Simulation summary

When hexagonal CsKPt (space group P6₃/mmc) is calculated with r2SCAN+rVV10, the compression modulus is 21 GPa. We ran r2SCAN on hexagonal Zr₂NiSiP (space group P6₃/mmc) and found that its compression modulus is 154 GPa. When rhombohedral NaAgBr₂ (space group R3̄m) is calculated with r2SCAN, the compression modulus is 31 GPa. When rhombohedral NdScN₂ (space group R3̄m) is calculated with PBE, the compression modulus is 159 GPa. When cubic Rb₂SeCl₆ (space group Fm3̄m) is calculated with r2SCAN+rVV10, the compression modulus is 19 GPa. We ran r2SCAN on Hf2ZrB6 (space group P63/mmc) and found that its compression modulus is 252 GPa. When stannite Cu2ZnGeS4 (space group I-42m) is calculated with r2SCAN, the compression modulus is 83 GPa. We ran r2SCAN on orthorhombic W₂Co₃Be (space group Cmcm) and found that its compression modulus is 242 GPa.